When Al6As5N (P31m) is calculated with LAK (remark: doubtful: it includes the strain energy of another functional's geometry), the energy of mixing from AlN and AlAs in the P63mc structure is 128.3 meV/atom. We ran TM on Zr2S2SeTe (P3m1) (remark: doubtful: it includes the strain energy of another functional's geometry) and found that its formation energy is -1.41 eV per atom. When Ga6P2As3Sb (P-4m2) is calculated with PET-OMAD-S+D3(BJ) (machine-learned potential) (remark: without LO-TO splitting), the highest zone-center phonon is 359 cm⁻¹. We ran r²SCAN+D3(BJ) on BiSb3S4Te2 (Cm, #8) and found that its lattice constant a is 19.29 Å, its lattice constant b is 4.050 Å, its lattice constant c is 7.098 Å, its density is 5.779 g/cm³, its mean distance to the nearest neighbour is 2.753 Å and its β of the conventional cell is 96.92 °. We ran MS1 on CaRh2O6 (P-31m, #162) (remark: doubtful: the average over energy may be far from the value at the Fermi level itself, and can even change the other way) and found that its density of states within about 0.2 eV of the Fermi level is 0.470 states/eV per atom. We ran optB88-vdW on SrLiAs (P-6m2) (remark: without LO-TO splitting) and found that its highest zone-center phonon is 406 cm⁻¹. When CoNi3Cu2Sn2 (Fmmm, #69) is calculated with PBEsol, the mean distance from Co to its 12 nearest neighbours is 2.623 Å. We ran PET-OMat-S (machine-learned potential) on rock-salt indium arsenide (Fm-3m, #225) (+1% biaxial strain parallel to (001)) and found that its energy relative to the unstrained cell is 1.936 meV/atom and its mean in-plane stress, positive in tension is 1.299 GPa. We ran rev-vdW-DF2 on LaTeCl (P63mc) (remark: without LO-TO splitting) and found that its highest zone-center phonon is 186 cm⁻¹. We ran WC on La2AsTe (R-3m) and found that its density of states within about 0.2 eV of the Fermi level is 0.467 states/eV per atom and its mean Fermi velocity is 5.092 10⁵ m/s. When NbRu2Al (Fm-3m) (-0.8% uniaxial strain along [001]) is calculated with SevenNet-0 (machine-learned potential), the lowest optical phonon at the zone centre (negative if imaginary) is 27.78 cm⁻¹. When TaNb2Co6Cu3 (Immm, #71) is calculated with r2SCAN, the density of states within about 0.4 eV of the Fermi level is 0.480 states/eV per atom, the shear modulus (Hill average) is 70.72 GPa, the Young's modulus (Hill average) is 192.7 GPa, the highest zone-centre vibration of the computed cell is 266.9 cm⁻¹, the energy of mixing from NbCo2Cu and TaCo2Cu in the Fm-3m structure is 0.192 meV/atom and the Poisson's ratio (Hill average) is 0.362. When Cs4Pt2S2TeSe (Cm, #8) is calculated with PET-OMat-S+D3(BJ) (machine-learned potential), the volume is 31.6 Å³ per atom. When CaYZn2 (Fm-3m) is calculated with PBEsol, the volume is 22.3 Å³ per atom. We ran r²SCAN+D3(BJ) on Tl2O2ClI (Pmm2) (+1.2% biaxial strain in the (001) plane) (remark: without LO-TO splitting) and found that its highest zone-center phonon is 527 cm⁻¹. When Hf3ZrCN3 (Pm-3m, #221) is calculated with HSE06, the volume is 11.7 Å³ per atom.